{"compound": "amorphous InGaZnO_x (In/Ga/Zn molar ratio 1/1/2)", "system": "H atom (of a hydroxyl; nearest O at 0.981 and 1.90 Å; its O has Ga at 1.95 Å (which has 4 O), Zn at 2.01 Å (4 O), In at 2.35 Å (5 O)) at interstitial H (charge +1; as a hydroxyl; nearest metals Ga at 2.5 Å, Zn at 2.6 Å, Zn at 2.6 Å, Ga at 2.7 Å and In at 2.7 Å)", "method": "LAK on r²SCAN geometries", "remark": "such values missed their lab check, which had only other elements; a learned potential made the glass", "²H C_Q [MHz]": 0.242, "asymmetry parameter η of the electric field gradient tensor": 0.04}
{"compound": "gaseous AlF3(py)⁻", "system": "doublet, anion of: trifluoro(pyridine)aluminium", "method": "ωB97X-D3(BJ)", "center-to-ligand Al-F separation [angstrom]": 1.692, "distance between the aluminum and nitrogen atoms [angstrom]": 1.873, "smallest ∠(F–Al–F) [degrees]": 109, "maximum bond angle θ(F-Al-F) [degrees]": 113, "smallest ∠(F–Al–N) [degrees]": 107, "max. bond angle F-Al-N [degrees]": 111}
{"compound": "bare α-Al2O3(0001)", "system": "ordered monolayer of the thiol C6H6S (R-SH → RS* + H*, R = phenyl, H* on a surface anion)", "method": "BEEF-vdW on rev-vdW-DF2 geometries", "remark": "this kind of calculation missed its lab check", "grafting density σ with minimum energy per molecule (σ = 2.56, 3.41 or 5.11) [molecules/nm²]": 2.56}
{"compound": "Ru(0001) slab with an ordered (2×2) overlayer of O adatoms in threefold hcp positions (¼ monolayer)", "system": "reacted COS (split into CO (on Ru) and S (on Ru)), surface coverage 0.99 nm⁻²", "method": "r²SCAN on r²SCAN+rVV10 geometries", "remark": "other products may be lower", "Φ_(surface+adsorbate) [eV]": 5.48}
{"compound": "gas-phase reaction Hf(NMe2)3(StBu) → Hf(NMe2)3 + StBu", "method": "PBE0-D3(BJ)", "Hf-S bond distance to the departing ligand in the reactant complex [angstrom]": 2.453, "total bond order to the leaving ligand (Wiberg-Mayer analysis)": 0.97, "relaxed force constant of the cleaved bond, before cleavage [N/m]": 171, "atoms-in-molecules (AIM) charge on the leaving ligand in the reactant [e]": -0.62, "electronic dissociation energy with fragments kept at their geometries in the reactant [kJ/mol]": 420}
{"compound": "3C-SiC (space group F-43m) with 1.56% of the Si atoms replaced by Bi (7.6×10²⁰ cm⁻³)", "system": "neutral dopants arranged periodically, fixed undoped r2SCAN cell, without spin-orbit interaction", "method": "HSE06 on r²SCAN geometries", "remark": "this method missed its lab check", "calculated bandgap shift of the undoped host with the same number of added electrons and a uniform compensating background [eV]": -0.034, "electron optical effective mass (undoped host, same electron concentration, jellium background) [m₀]": 0.332, "bare plasma energy of the jellium-doped host at the same electron density [eV]": 1.77}
{"compound": "a free-standing (011) film of 3 cation layers cut from non-polar orthorhombic (Pbcn) ZrO2", "system": "indexed on a 5.0 × 5.6 × 5.2 Å cell, bare", "method": "LDA on r²SCAN+rVV10 geometries", "remark": "not checked against measurements", "E(parent bulk) − E(monoclinic P21/c bulk) [meV per cation]": 198.1}
{"compound": "wurtzite-type Al0.75Sc0.25N with calcium substituted on 4.17% and zirconium on 4.17% of the cation sites", "system": "zero external stress, random alloy modelled by one Al32Sc12Zr2Ca2N48 SQS, no domain walls", "method": "r²SCAN", "remark": "not checked against measurements", "piezoelectric stress coefficient e33 [C/m²]": 2.23, "piezoelectric stress coefficient e31 [C/m²]": -0.69, "piezoelectric stress coefficient e15 [C/m²]": -0.29, "effective e31 of a clamped film [C/m²]": -1.92}